First-principles data

We ran optB88-vdW//rev-vdW-DF2 on SiBr2N(CH3)2* → N(CH3)2* + SiBr2* on the Mo/Si-terminated tetragonal MoSi2(110) surface (remark: the same calculation in rev-vdW-DF2 missed its lab check) and found that its activation barrier relative to the adsorbed reactant is 0.93 eV.

When the reaction Hf(cyclo[CCHCHCHCH])(NH)Cl* → Hf(NH)Cl* + cyclo[CCHCHCHCH]* on Hf/N-terminated HfN(100) is calculated with RPBE//rev-vdW-DF2 (remark: the saddle has no imaginary mode on a rigid slab; a much lower path may exist; DFT didn't follow the whole path), the activation barrier relative to the adsorbed reactant is 2.47 eV.

When dissociation of adsorbed Zr(CH3CH(CH2)CH3)F3 into adsorbed ZrF3 and adsorbed CH3CH(CH2)CH3 on Al-terminated D023-ZrAl3(110) is calculated with RPBE//rev-vdW-DF2, the activation barrier relative to the adsorbed reactant is 1.03 eV.

We ran r2SCAN+rVV10//rev-vdW-DF2 on BF2(a) → BF(a) + F(a) on the Ir(100) facet (remark: the same calculation in rev-vdW-DF2 missed its lab check) and found that its activation barrier relative to the adsorbed reactant is 0.70 eV.

When the reaction Al(C2H5)2(Cp)* → Al(C2H5)(Cp)* + C2H5* on Al-terminated RuAl(100) is calculated with r2SCAN+rVV10//rev-vdW-DF2 (remark: the same calculation in rev-vdW-DF2 missed its lab check; an adsorbate's ring lies on the surface, and has nearly left its metal), the activation barrier relative to the adsorbed reactant is 0.84 eV.

When H loss from adsorbed HCOOH to give COOH* and H* on Rh(111) after preadsorption of 1.3 C5H5 per nm² (supercell area of 1.57 nm²) is calculated with optB88-vdW//rev-vdW-DF2 (remark: the same calculation in rev-vdW-DF2 missed its lab check on clean surfaces' barriers), the activation barrier relative to the adsorbed reactant is 0.37 eV and the E_a of the reverse step, with the products adsorbed apart as the reference is 1.00 eV.

We ran optB88-vdW//rev-vdW-DF2 on the dissociation of adsorbed PH into adsorbed H and P on Pt(111) (remark: the same calculation in rev-vdW-DF2 missed its lab check; the saddle is mainly another motion than the bond's breaking) and found that its activation barrier relative to the adsorbed reactant is 0.52 eV.

We ran optB88-vdW//rev-vdW-DF2 on the reaction SiCl4* → SiCl3* + Cl* on Si-terminated MnP-type RhSi(011) (axes b < a < c) precovered with 3.8 PF3 per nm² (supercell area of 1.58 nm²) (remark: the same calculation in rev-vdW-DF2 missed its lab check on clean surfaces' barriers) and found that its activation barrier relative to the adsorbed reactant is 1.32 eV, its apparent activation barrier, referenced to the gas-phase reactant is 0.71 eV and its difference in gas-referenced transition-state energy between the covered and clean surfaces (covered − clean) is 0.39 eV.

We ran RPBE//rev-vdW-DF2 on the reaction Ni(CH2CHCH2)(Cp)* → Ni(CH2CHCH2)* + (Cp)* on Ni/Si-terminated NiSi(111) precovered with 1.9 (Cp) per nm² (1.54 nm² cell) (remark: a lower path may have been missed) and found that its activation barrier relative to the adsorbed reactant is 0.59 eV and its apparent activation barrier, referenced to the gas-phase reactant is 0.37 eV.

When the decomposition of surface-bound N2H4 to surface-bound NH2NH and H on Mo(321) with 6.3 coadsorbed I atoms per nm² (supercell area of 1.11 nm²) is calculated with rev-vdW-DF2 (remark: this method missed its lab check on clean surfaces' barriers; the barrier may be too high, as the path starts above the reactants' lowest state), the activation barrier relative to the adsorbed reactant is 0.62 eV, the E_a of the reverse step, with the products adsorbed apart as the reference is 1.40 eV and the difference in gas-referenced transition-state energy between the covered and clean surfaces (covered − clean) is 0.50 eV.

When the elementary step HCOOH* → HCO* + OH* on Ru(0001) at an Cl precoverage of 5.9 nm⁻² (supercell area of 1.02 nm²) is calculated with optB88-vdW//rev-vdW-DF2 (remark: the same calculation in rev-vdW-DF2 missed its lab check on clean surfaces' barriers; the barrier may be too high, as the path starts above the reactants' lowest state), the activation barrier relative to the adsorbed reactant is 0.89 eV, the E_a of the reverse step, with the products adsorbed apart as the reference is 0.78 eV and the difference in gas-referenced transition-state energy between the covered and clean surfaces (covered − clean) is 0.56 eV.

We ran RPBE//rev-vdW-DF2 on the reaction Cu(dmap)2* → Cu(dmap)* + dmap* on Al-terminated θ-CuAl2(001) precovered with 16.4 H per nm² (1.83 nm² cell, dmap: 1-dimethylamino-2-propoxide) (remark: the surface itself rearranges; a bond is so stretched that an adsorbate may be little more than its pieces; the layer rearranges into a higher form than its reference, and a lower one may exist; an adsorbed state may be short-lived; it may split as it lands; may include a further rebuilding of the surface; the top lies below the separated reactants or products) and found that its activation barrier relative to the adsorbed reactant is -0.20 eV.

We ran rev-vdW-DF2 on the transfer of one fluorine atom from IrF6* to the surface, leaving IrF5*, on H-modified IrAl(110) (Al/Ir-terminated, 7.8 preadsorbed H/nm²) (supercell area of 1.02 nm²) (remark: this method missed its lab check on clean surfaces' barriers; the layer rearranges into a higher form than its reference, and a lower one may exist; an adsorbed state may be short-lived) and found that its activation barrier relative to the adsorbed reactant is 0.00 eV.

When the reaction SiHCl3* → SiHCl2* + Cl* on Si-terminated TaSi2(10-12) precovered with 17.7 Ta per nm² (1.53 nm² cell) is calculated with RPBE//rev-vdW-DF2 (remark: an adsorbed state may be short-lived; it may split as it lands; the layer has a lower arrangement that the search missed; the saddle is mainly another motion than the bond's breaking; further bonds break past the saddle), the activation barrier relative to the adsorbed reactant is 0.17 eV.

When cleavage of hydrogen from surface-bound CHC, with C2 and H both staying adsorbed, on Ni2Al3(10-11) terminated by aluminum is calculated with RPBE//rev-vdW-DF2, the activation barrier relative to the adsorbed reactant is 1.13 eV.

We ran RPBE//rev-vdW-DF2 on CH2CCHCCH(ads) → CH2CCH(ads) + CHC(ads) on NiAl(100) with Al termination and found that its activation barrier relative to the adsorbed reactant is 1.52 eV and its apparent activation barrier, referenced to the gas-phase reactant is -1.84 eV.

When the elementary step SiH2Cl2* → SiHCl2* + H* on CoSi(100) (Co/Si termination, CH2CHCH2 precoverage 3.4 nm⁻²) (supercell area of 1.17 nm²) is calculated with rev-vdW-DF2 (remark: this method missed its lab check on clean surfaces' barriers; the layer rearranges into a higher form than its reference, and a lower one may exist; an adsorbed state may be short-lived; it may split as it lands), the activation barrier relative to the adsorbed reactant is 0.21 eV.

When the reaction Ti(N(CH3)2)CpN* → Ti(N(CH3)2)(Cp)* + N* on N/Ti-terminated TiN(100) is calculated with r2SCAN+rVV10//rev-vdW-DF2 (remark: the same calculation in rev-vdW-DF2 missed its lab check), the activation barrier relative to the adsorbed reactant is 2.94 eV.

When the reaction WO2Cl2* → WOCl2* + O* on Si-terminated tetragonal WSi2(112) precovered with 4.8 CH3 per nm² (1.24 nm² cell) is calculated with rev-vdW-DF2 (remark: this method missed its lab check on clean surfaces' barriers; the surface itself rearranges; the layer rearranges into a higher form than its reference, and a lower one may exist; the saddle has no imaginary mode on a rigid slab), the activation barrier relative to the adsorbed reactant is 0.20 eV.

We ran RPBE//rev-vdW-DF2 on the reaction Sc(N(CH3)2)* → Sc* + N(CH3)2* on Sc/Si-terminated ScSi(010) (axes c < a < b) (remark: only an estimate, as no saddle converged) and found that its activation barrier relative to the adsorbed reactant is 1.13 eV.

We ran optB88-vdW//rev-vdW-DF2 on the reaction CH2CCH2* → CH2CCH* + H* on Al/Cu-terminated η2-CuAl(001) (axes b < c < a) (remark: the same calculation in rev-vdW-DF2 missed its lab check) and found that its activation barrier relative to the adsorbed reactant is 1.69 eV and its apparent activation barrier, referenced to the gas-phase reactant is -0.79 eV.

We ran rev-vdW-DF2 on the decomposition SiBrCH3* → CH3* + SiBr* on Si/Ti-terminated C54-structured TiSi2(131) (axes a < b < c) (remark: this method missed its lab check; the saddle has no imaginary mode on a rigid slab; the barrier may be too low, as DFT didn't follow the whole path) and found that its activation barrier relative to the adsorbed reactant is 1.28 eV.

When the reaction SiH3CH3* → SiH2CH3* + H* on Si-terminated NiSi2(111) precovered with 7.8 CO per nm² (supercell area of 1.15 nm²) is calculated with rev-vdW-DF2 (remark: this method missed its lab check on clean surfaces' barriers; an adsorbed state may be short-lived; the layer has a lower arrangement that the search missed; the surface itself rearranges; the layer is metastable), the activation barrier relative to the adsorbed reactant is 0.52 eV.

We ran r2SCAN+rVV10//rev-vdW-DF2 on the reaction NbI5* → NbI4* + I* on Si-terminated NbSi2(10-12) precovered with 3.3 N(CH3)2 per nm² (supercell area of 1.53 nm²) (remark: the same calculation in rev-vdW-DF2 missed its lab check on clean surfaces' barriers; the barrier may be too high, as the path starts above the reactants' lowest state; the saddle has no imaginary mode on a rigid slab; the surface itself rearranges; the layer rearranges into a higher form than its reference, and a lower one may exist; the search may have missed a lower arrangement of the layer) and found that its activation barrier relative to the adsorbed reactant is 0.85 eV, its apparent activation barrier, referenced to the gas-phase reactant is -2.04 eV and its difference in gas-referenced transition-state energy between the covered and clean surfaces (covered − clean) is 1.53 eV.